Computed values

| Crystal | Symmetry | System | Theory | Result |
|---|---|---|---|---|
| rubidium tetraselenotungstate (Rb2WSe4) | #62 | - | r2SCAN+rVV10 | shear modulus 10 GPa; tensile modulus 25 GPa |
| scheelite cerium(IV) germanate | - | - | r2SCAN+U | shear modulus 67 GPa; tensile modulus 179 GPa |
| PdBaS2 | #63 | - | DFT-r2SCAN | shear modulus 19 GPa; tensile modulus 50 GPa |
| Al3Cr4Y2C3 | #12 | - | DFT-r2SCAN | shear modulus 104.1 GPa; tensile modulus 245 GPa |
| Rb2Se2 | #189 | - | r2SCAN+rVV10 | shear modulus 8 GPa; tensile modulus 20 GPa |
| MgPdF6 | R-3 | - | DFT-PBE | shear modulus 28 GPa; tensile modulus 63 GPa |
| WY2Ba3O9 | #164 | - | DFT-r2SCAN | shear modulus 73 GPa; tensile modulus 185 GPa |
| BiAuCaBa | #216 | no spin | r2SCAN+rVV10 | shear modulus 11 GPa; tensile modulus 31 GPa |
| NiVSi | #62 | - | DFT-r2SCAN | shear modulus 98 GPa; tensile modulus 247 GPa |
| ZnKAs | #194 | - | DFT-r2SCAN | shear modulus 26 GPa; tensile modulus 64 GPa |
| DyNiSn | Pnma | - | DFT-r2SCAN | shear modulus 46 GPa; tensile modulus 119 GPa |
| lead(II) oxide (PbO) | #72 | - | r2SCAN+rVV10 | shear modulus 15 GPa; tensile modulus 38 GPa |
| CdAsO2F | #129 | - | DFT-r2SCAN | shear modulus 34 GPa; tensile modulus 85 GPa |
| Al2Au4HfSc2 | #38 | no spin | DFT-r2SCAN | shear modulus 61 GPa; tensile modulus 158 GPa |
| BeHf | #63 | - | DFT-PBE | shear modulus 68 GPa; tensile modulus 171 GPa |
| ZrSc2O4S | #194 | - | DFT-PBE | shear modulus 75 GPa; tensile modulus 194 GPa |
| ZnNa2S2 | #72 | - | DFT-PBE | shear modulus 13.5 GPa; tensile modulus 35 GPa |
| calcium-ferrite-type Co2CaO4 | - | - | r2SCAN+U | shear modulus 134 GPa; tensile modulus 332 GPa |
| TlKO2 | #166 | - | r2SCAN+rVV10 | shear modulus 36 GPa; tensile modulus 95 GPa |
| GdFe2B2 | I4/mmm | - | DFT-r2SCAN | shear modulus 78 GPa; tensile modulus 197 GPa |
| W2CoIr4Ga | P4/mmm | - | DFT-r2SCAN | shear modulus 149 GPa; tensile modulus 382 GPa |
| SnRuEr | #62 | - | DFT-PBE | shear modulus 31.7 GPa; tensile modulus 87 GPa |
| AlCuGeSe4 | #82 | - | r2SCAN+rVV10 | shear modulus 27 GPa; tensile modulus 67 GPa |
| KBaBi | P63/mmc | - | r2SCAN+rVV10 | shear modulus 14 GPa; tensile modulus 35 GPa |
| TlCu4Se3 | P4/mmm | - | DFT-r2SCAN | shear modulus 17 GPa; tensile modulus 47 GPa |
| Sr3Li4Sb4 | #71 | - | DFT-r2SCAN | shear modulus 28 GPa; tensile modulus 67 GPa |
| MnV3B2 | #38 | no spin | DFT-r2SCAN | shear modulus 190 GPa; tensile modulus 463 GPa |
| MgTlBi | P4/nmm | - | r2SCAN+rVV10 | shear modulus 7.4 GPa; tensile modulus 20.4 GPa |
| GaAu2Dy | #14 | - | DFT-PBE | shear modulus 32 GPa; tensile modulus 88 GPa |
| SrV2O6 | Pmn21 | - | r2SCAN+rVV10 | shear modulus 11 GPa; tensile modulus 27 GPa |
| Pd5Rh4V2Mg | #123 | - | DFT-r2SCAN | shear modulus 100 GPa |
| HgBaCs2Cl6 | #225 | - | r2SCAN+rVV10 | shear modulus 6 GPa; tensile modulus 17 GPa |